AlCl3 on alpha-cristobalite SiO2(101) bearing 4.9 surface OCH3 groups per nm², adsorbed without dissociation, 0.61/nm² | RPBE-D3//r2SCAN+rVV10 (remark: not checked against measurements; at best metastable, as a reacted form is lower in r2SCAN+rVV10) | E_ads (vs. ½ Al2Cl6): -0.73 eV
AlMe2Cl adsorbed on bare Si(111), with adatoms and rest atoms (2×2), adsorbed without dissociation, 0.65/nm² | RPBE-D3//r2SCAN+rVV10 (remark: the same calculation in r2SCAN+rVV10 missed its lab check; partly dissociated, with a bond stretched by over 18%; at best metastable, as a reacted form is lower in r2SCAN+rVV10) | E_ad with ½ E([AlMe2Cl]2) as the gas-phase reference: -0.74 eV
AlMe2Cl adsorbed on bare monoclinic HfO2(-111), adsorbed without dissociation, 0.76/nm² | ωB97M-V//r2SCAN+rVV10 (remark: not checked against measurements) | E_ad with ½ E([AlMe2Cl]2) as the gas-phase reference: -2.31 eV
AlMe2Cl adsorbed on bare amorphous Al2O3, adsorbed without dissociation, 0.90/nm² | r2SCAN+rVV10 (remark: not checked against measurements; one small patch, and a learned potential made the glass; at best metastable, as a reacted form is lower in r2SCAN+rVV10) | E_ad with ½ E([AlMe2Cl]2) as the gas-phase reference: -2.13 eV